{"formula": "RbCd₄As₃", "sg": "P4/mmm, no. 123", "xc": "r2SCAN+rVV10", "theoretical density [g/cm³]": 5.96, "crystal binding energy relative to isolated atoms [eV atom⁻¹]": 2.24}
{"formula": "ScRhB4", "sg": "Cmmm", "xc": "DFT (PBE)", "theoretical density [g/cm³]": 5.56, "formation energy with respect to competing phases [meV/atom]": 10, "crystal binding energy relative to isolated atoms [eV atom⁻¹]": 6.41, "electronic density of states at the Fermi level N(EF) [per eV per atom]": 0.20}